Calculated properties

compound  space group  method  remark  result
ordered Y4Sn0.5Ge2.5  I-4  r2SCAN  metallic, and in good metals electrons carry most of the heat  Pugh's ratio B/G 1.58; vl 4.79 km s⁻¹; shear sound velocity 2.81 km s⁻¹; vm 3.11 km s⁻¹; Debye temp. 315 K; theoretical minimum κL 0.67 W/(m·K)
CdCu2GeS2Se2  Fmm2  r2SCAN  -  avg. Bader charge (Cu) 0.48 e; avg. Bader charge (Cd) 0.87 e; avg. Bader charge (Ge) 1.16 e; avg. Bader charge (Se) -0.66 e; avg. Bader charge (S) -0.84 e